Crystal, Space group, Method, Result
Nb2Hf3B6, "Cmmm, no. 65", DFT (r2SCAN), resistivity times mean free path along worst axis 33.0 ×10⁻¹⁶ Ω m²
Pt3Mg2Y3, "P63/mcm, no. 193", DFT (r2SCAN), resistivity times mean free path along worst axis 25.1 ×10⁻¹⁶ Ω m²
La8Sn2Si, C2/m, DFT (r2SCAN), resistivity times mean free path along worst axis 33.9 ×10⁻¹⁶ Ω m²; spin polarisation of current 3 %
AgNiSb2, "P-3m1, no. 164", DFT (r2SCAN), resistivity times mean free path along worst axis 23.5 ×10⁻¹⁶ Ω m²
Zn3Co4Nb2, "C2/m, no. 12", DFT (r2SCAN), resistivity times mean free path along worst axis 54.4 ×10⁻¹⁶ Ω m²
Ni2H, "P-3m1, no. 164", DFT (r2SCAN), resistivity times mean free path along worst axis 10.2 ×10⁻¹⁶ Ω m²
Hf4SbAsP2, "P-6m2, no. 187", DFT (r2SCAN), resistivity times mean free path along worst axis 69.2 ×10⁻¹⁶ Ω m²
FeVB4, "P6/mmm, no. 191", DFT (r2SCAN), resistivity times mean free path along worst axis 107 ×10⁻¹⁶ Ω m²
Au8Cu2Pd3, "P2/m, no. 10", DFT (r2SCAN), resistivity times mean free path along worst axis 15.8 ×10⁻¹⁶ Ω m²
Zr8Fe2Ni, C2/m, DFT (r2SCAN), resistivity times mean free path along worst axis 35.3 ×10⁻¹⁶ Ω m²
Y2NiAu3Ga4, P-4m2, DFT (r2SCAN), resistivity times mean free path along worst axis 15.7 ×10⁻¹⁶ Ω m²
V2FePd6, Fmmm, DFT (r2SCAN), resistivity times mean free path along worst axis 24.8 ×10⁻¹⁶ Ω m²
VTi2Sc, "P4/mmm, no. 123", DFT (r2SCAN), resistivity times mean free path along worst axis 19.6 ×10⁻¹⁶ Ω m²; spin polarisation of current 62 %
Sn3RhLa2, "Cm, no. 8", DFT (r2SCAN), resistivity times mean free path along worst axis 30.7 ×10⁻¹⁶ Ω m²
Bi2Sr4N, "I4/mmm, no. 139", r²SCAN+rVV10, resistivity times mean free path along worst axis 58.6 ×10⁻¹⁶ Ω m²
CaRhZn4, Pmma, DFT (r2SCAN), resistivity times mean free path along worst axis 29.0 ×10⁻¹⁶ Ω m²